Simulation summary

Formula	Space group	Method	Density [g/cm³]	Mean distance to the nearest neighbour [Å]	Lattice constant a [Å]	Lattice constant b [Å]	Lattice constant c [Å]	Β of the conventional cell [°]
Ir2Sb2TeS	P21	HSE	10.77	2.550	6.232	6.241	6.243	91.38